Computed values

SrAu4Sb4 in I4/m, no. 87; DFT-PBEsol (remark: without LO-TO splitting); ω_max(Γ): 176 cm-1
InGaS3 in Cmc21, +1.2% biaxial strain in the (010) plane; SevenNet-l3i5+D3(BJ) (machine-learned potential); V/N: 22.5 A^3/atom
CaCu2In2S5 in P1; DFT-HSE06; theoretical band gap: 1.29 eV
CrMn2Pd in Fm-3m; PBEsol+DMFT; theoretical band gap: 0.00 eV
WNi3 in P6_3/mmc, no. 194; DFT-r2SCAN (remark: doubtful: two programs disagree under PBEsol); real refractive index (589 nm): 5.195
Hf4Rh4Sb3As in P-43m, no. 215; DFT-HSE06; CBM effective mass: 0.32 mₑ
V2Au in C2/m, no. 12; DFT-HSE06; V/N: 14.5 A^3/atom
Fe3GaC2 in P6_3/mmc, no. 194; DFT-HSE06; net magnetization: 1.08 μB/atom